Ta-O bond breaking by HF2⁻(aq) in Ta2O5 modeled as a TaO(OH)2-OTaO(OH)2 cluster, extra explicit waters: 3, etchant: 1 M, path: new group binds to the metal first | ωB97M-V/SMD//B3LYP-D4 (remark: this method missed its lab check; the metal has fewer neighbors than in many solids, so may react far more easily than its film; the metal may hold too few waters; ωB97M-V's barriers on metals are below measured ones; forms with a further bridge, which can be much lower, were left out) | ΔE‡_elec(gas) contribution to ΔG‡ (25 °C): 65.6 kJ/mol | continuum solvation correction ΔΔG_solv to the free-energy barrier at 25 °C: -0.7 kJ/mol | vibrational zero-point term in the activation Gibbs energy at T = 25 °C: 0.2 kJ/mol | thermal enthalpy correction to ΔG‡ (excluding ZPE) at 25 °C: -3.8 kJ/mol | entropic contribution (−TΔS‡) to the Gibbs free energy of activation at 25 °C: 7.5 kJ/mol
H2O2-induced oxidation in water of the In–Sb linkage in an InCl2(H2O)–SbH2 cluster representing InSb, extra explicit H2O: 3, etchant: 1 mol/L, reaction type: multistep oxidation | ωB97M-V/SMD//B3LYP-D4 (remark: this method missed its lab check; the metal has fewer neighbors than in many solids, so may react far more easily than its film; the metal may hold too few waters; ωB97M-V's barriers on metals are below measured ones) | ΔE‡_elec(gas) contribution to ΔG‡ (25 °C): -18.1 kJ/mol | continuum solvation correction ΔΔG_solv to the free-energy barrier at 25 °C: 76.5 kJ/mol | vibrational zero-point term in the activation Gibbs energy at T = 25 °C: 3.2 kJ/mol | thermal enthalpy correction to ΔG‡ (excluding ZPE) at 25 °C: -2.4 kJ/mol | entropic contribution (−TΔS‡) to the Gibbs free energy of activation at 25 °C: 60.9 kJ/mol
aqueous Si(GeH3)3-OH + HF reaction (Si–O cleavage, SiGe cluster model), 1 M etchant, 3 more waters treated explicitly, associative channel | ωB97M-V/SMD//B3LYP-D4 (remark: this method missed its lab check) | ΔE‡_elec(gas) contribution to ΔG‡ (25 °C): 51.9 kJ/mol | continuum solvation correction ΔΔG_solv to the free-energy barrier at 25 °C: -46.4 kJ/mol | vibrational zero-point term in the activation Gibbs energy at T = 25 °C: 2.3 kJ/mol | thermal enthalpy correction to ΔG‡ (excluding ZPE) at 25 °C: -2.2 kJ/mol | entropic contribution (−TΔS‡) to the Gibbs free energy of activation at 25 °C: 56.4 kJ/mol
the aqueous cleavage of the Si-O bond of Si(OH)F2-OSiH3 (a cluster model of SiO2) by HF, 2 further explicit waters, etchant at 1 mol/L, associative path | ωB97M-V/SMD//B3LYP-D4 (remark: this method missed its lab check) | ΔE‡_elec(gas) contribution to ΔG‡ (25 °C): -19.2 kJ/mol | continuum solvation correction ΔΔG_solv to the free-energy barrier at 25 °C: -2.7 kJ/mol | vibrational zero-point term in the activation Gibbs energy at T = 25 °C: 6.0 kJ/mol | thermal enthalpy correction to ΔG‡ (excluding ZPE) at 25 °C: -2.4 kJ/mol | entropic contribution (−TΔS‡) to the Gibbs free energy of activation at 25 °C: 53.6 kJ/mol
reaction in water of the HF2⁻ anion with the silicon nitride model compound Si(OH)3-NH2 to break the Si–N bond, 1 M etchant, 6 more waters treated explicitly, associative channel | ωB97M-V/SMD//B3LYP-D4 (remark: this method missed its lab check; ωB97M-V's Si-N barriers are far below those from measured etch rates) | ΔE‡_elec(gas) contribution to ΔG‡ (25 °C): 14.0 kJ/mol | continuum solvation correction ΔΔG_solv to the free-energy barrier at 25 °C: -59.7 kJ/mol | vibrational zero-point term in the activation Gibbs energy at T = 25 °C: 17.1 kJ/mol | thermal enthalpy correction to ΔG‡ (excluding ZPE) at 25 °C: -1.0 kJ/mol | entropic contribution (−TΔS‡) to the Gibbs free energy of activation at 25 °C: 53.5 kJ/mol
aqueous cleavage of the Si-O bond of Si(CH3)2-O in the ring Si(CH3)2O(SiH2O)3 (a cluster model of a low-k organosilicate) by F⁻, 1 M etchant, 3 more waters treated explicitly, associative channel | ωB97M-V/SMD//B3LYP-D4 (remark: this method missed its lab check) | ΔE‡_elec(gas) contribution to ΔG‡ (25 °C): -75.7 kJ/mol | continuum solvation correction ΔΔG_solv to the free-energy barrier at 25 °C: 77.9 kJ/mol | vibrational zero-point term in the activation Gibbs energy at T = 25 °C: 13.4 kJ/mol | thermal enthalpy correction to ΔG‡ (excluding ZPE) at 25 °C: -4.3 kJ/mol | entropic contribution (−TΔS‡) to the Gibbs free energy of activation at 25 °C: 67.1 kJ/mol
Si-O bond breaking by HF2⁻(aq) in SiO2 modeled as a Si(OSiH3)(OH)2-OSiH3 cluster, 1 M etchant, 2 more waters treated explicitly, associative channel | ωB97M-V/SMD//B3LYP-D4 (remark: this method missed its lab check) | ΔE‡_elec(gas) contribution to ΔG‡ (25 °C): -97.2 kJ/mol | continuum solvation correction ΔΔG_solv to the free-energy barrier at 25 °C: 74.7 kJ/mol | vibrational zero-point term in the activation Gibbs energy at T = 25 °C: 12.7 kJ/mol | thermal enthalpy correction to ΔG‡ (excluding ZPE) at 25 °C: -0.3 kJ/mol | entropic contribution (−TΔS‡) to the Gibbs free energy of activation at 25 °C: 53.4 kJ/mol
F⁻-induced Al–N bond scission in the AlN model cluster Al(NH2)2(NH3)-NHAl(NH2)2(NH3) in water, extra explicit waters: 3, etchant: 1 M, path: new group binds to the metal first | ωB97M-V/SMD//B3LYP-D4 (remark: this method missed its lab check; the metal has fewer neighbors than in many solids, so may react far more easily than its film; the metal may hold too few waters; ωB97M-V's barriers on metals are below measured ones; forms with a further bridge, which can be much lower, were left out) | ΔE‡_elec(gas) contribution to ΔG‡ (25 °C): 99.5 kJ/mol | continuum solvation correction ΔΔG_solv to the free-energy barrier at 25 °C: -24.3 kJ/mol | vibrational zero-point term in the activation Gibbs energy at T = 25 °C: -8.3 kJ/mol | thermal enthalpy correction to ΔG‡ (excluding ZPE) at 25 °C: 2.0 kJ/mol | entropic contribution (−TΔS‡) to the Gibbs free energy of activation at 25 °C: -5.7 kJ/mol
the aqueous oxidation of the Si-H bond of Si-H at a corner of a ten-atom cage cut from silicon and capped with H, as on a (111) face (a cluster model of silicon) by H2O2 with NH3, 3 further explicit waters, etchant at 1 mol/L, its parts already together, multistep oxidation | ωB97M-V/SMD//B3LYP-D4 (remark: this method missed its lab check; probably too high, as this functional overestimates saddles with a long O-O bond) | ΔE‡_elec(gas) contribution to ΔG‡ (25 °C): 67.7 kJ/mol | continuum solvation correction ΔΔG_solv to the free-energy barrier at 25 °C: -7.8 kJ/mol | vibrational zero-point term in the activation Gibbs energy at T = 25 °C: 1.1 kJ/mol | thermal enthalpy correction to ΔG‡ (excluding ZPE) at 25 °C: 1.7 kJ/mol | entropic contribution (−TΔS‡) to the Gibbs free energy of activation at 25 °C: 55.2 kJ/mol
Si-Ge bond breaking by HF2⁻(aq) in SiGe modeled as a SiH2(OH)-Ge(SiH3)3 cluster, 1 M etchant, 3 more waters treated explicitly, associative channel | ωB97M-V/SMD//B3LYP-D4 (remark: this method missed its lab check; rough, as its top isn't a saddle; ωB97M-V's barriers for Ge and SiGe are far above those from measured etch rates) | ΔE‡_elec(gas) contribution to ΔG‡ (25 °C): -100.2 kJ/mol | continuum solvation correction ΔΔG_solv to the free-energy barrier at 25 °C: 66.4 kJ/mol | vibrational zero-point term in the activation Gibbs energy at T = 25 °C: 13.1 kJ/mol | thermal enthalpy correction to ΔG‡ (excluding ZPE) at 25 °C: 0.4 kJ/mol | entropic contribution (−TΔS‡) to the Gibbs free energy of activation at 25 °C: 55.7 kJ/mol
the aqueous cleavage of the Si-O bond of Si(CH2CH2CF3)(CH3)2-OSiH3 (a cluster model of a silylated oxide or low-k film) by HF, 3 further explicit waters, etchant at 1 mol/L, associative path | ωB97M-V/SMD//B3LYP-D4 (remark: this method missed its lab check) | ΔE‡_elec(gas) contribution to ΔG‡ (25 °C): 80.1 kJ/mol | continuum solvation correction ΔΔG_solv to the free-energy barrier at 25 °C: -40.2 kJ/mol | vibrational zero-point term in the activation Gibbs energy at T = 25 °C: 10.0 kJ/mol | thermal enthalpy correction to ΔG‡ (excluding ZPE) at 25 °C: -1.0 kJ/mol | entropic contribution (−TΔS‡) to the Gibbs free energy of activation at 25 °C: 57.4 kJ/mol
aqueous cleavage of the Ti-N bond of Ti(OOH)(OH)2-NHTi(OH)3 (a cluster model of titanium nitride in peroxide) by OH⁻, hydrolytic pathway, 1 M etchant, 3 added explicit waters | ωB97M-V/SMD//B3LYP-D4 (remark: this method missed its lab check; the metal has fewer neighbors than in many solids, so may react far more easily than its film; the metal may hold too few waters; ωB97M-V's barriers on metals are below measured ones; forms with a further bridge, which can be much lower, were left out) | ΔE‡_elec(gas) contribution to ΔG‡ (25 °C): 16.4 kJ/mol | vibrational zero-point term in the activation Gibbs energy at T = 25 °C: -12.5 kJ/mol | thermal enthalpy correction to ΔG‡ (excluding ZPE) at 25 °C: 1.8 kJ/mol | entropic contribution (−TΔS‡) to the Gibbs free energy of activation at 25 °C: -5.2 kJ/mol
F⁻ attack on the Si-Si bond of SiH3-SiH3 in aqueous solution (silicon cluster model), 1 M etchant, 4 more waters treated explicitly, associative channel | ωB97M-V/SMD//B3LYP-D4 (remark: this method missed its lab check; rough, as its top isn't a saddle) | ΔE‡_elec(gas) contribution to ΔG‡ (25 °C): 3.9 kJ/mol | continuum solvation correction ΔΔG_solv to the free-energy barrier at 25 °C: 34.1 kJ/mol | vibrational zero-point term in the activation Gibbs energy at T = 25 °C: 0.7 kJ/mol | thermal enthalpy correction to ΔG‡ (excluding ZPE) at 25 °C: 3.1 kJ/mol | entropic contribution (−TΔS‡) to the Gibbs free energy of activation at 25 °C: 40.2 kJ/mol
HF-promoted aqueous Si–Br hydrolysis in SiH2(SiH3)–Br (a model cluster for Si after halogen etching), 1 M etchant, 3 more waters treated explicitly, associative channel | ωB97M-V/SMD//B3LYP-D4 (remark: this method missed its lab check; another of the molecules may react from a side branch more easily; rough, as its top isn't a saddle) | ΔE‡_elec(gas) contribution to ΔG‡ (25 °C): -21.3 kJ/mol | continuum solvation correction ΔΔG_solv to the free-energy barrier at 25 °C: 1.5 kJ/mol | vibrational zero-point term in the activation Gibbs energy at T = 25 °C: 3.7 kJ/mol | thermal enthalpy correction to ΔG‡ (excluding ZPE) at 25 °C: 2.5 kJ/mol | entropic contribution (−TΔS‡) to the Gibbs free energy of activation at 25 °C: 45.8 kJ/mol
aqueous reaction of the OH⁻ ion with ZrF3-NHZr(OH)3 (a model cluster for the oxidised surface of zirconium nitride) that breaks the Zr–N bond, hydrolytic pathway, 1 M etchant, 3 added explicit waters | ωB97M-V/SMD//B3LYP-D4 (remark: this method missed its lab check; the metal has fewer neighbors than in many solids, so may react far more easily than its film; the metal may hold too few waters; ωB97M-V's barriers on metals are below measured ones; forms with a further bridge, which can be much lower, were left out) | ΔE‡_elec(gas) contribution to ΔG‡ (25 °C): 57.4 kJ/mol | continuum solvation correction ΔΔG_solv to the free-energy barrier at 25 °C: 17.0 kJ/mol | vibrational zero-point term in the activation Gibbs energy at T = 25 °C: 3.6 kJ/mol | thermal enthalpy correction to ΔG‡ (excluding ZPE) at 25 °C: -3.7 kJ/mol | entropic contribution (−TΔS‡) to the Gibbs free energy of activation at 25 °C: 7.6 kJ/mol
Si-N bond breaking by HF2⁻(aq) in SiCN modeled as a SiF3-N(CH3)SiH3 cluster, 1 M etchant, 3 more waters treated explicitly, associative channel | ωB97M-V/SMD//B3LYP-D4 (remark: this method missed its lab check; ωB97M-V's Si-N barriers are far below those from measured etch rates) | ΔE‡_elec(gas) contribution to ΔG‡ (25 °C): -75.3 kJ/mol | continuum solvation correction ΔΔG_solv to the free-energy barrier at 25 °C: 45.8 kJ/mol | vibrational zero-point term in the activation Gibbs energy at T = 25 °C: 6.4 kJ/mol | thermal enthalpy correction to ΔG‡ (excluding ZPE) at 25 °C: 2.0 kJ/mol | entropic contribution (−TΔS‡) to the Gibbs free energy of activation at 25 °C: 49.2 kJ/mol